First-principles data

Formula & Space group & Method & Lowest optical-branch frequency at the BZ center (negative for an imaginary mode) [cm^-1] \\
\hline
ordered LiTa$_{0.5}$Nb$_{0.5}$O$_{3}$ & No. 38 & AM05 & 71.61 \\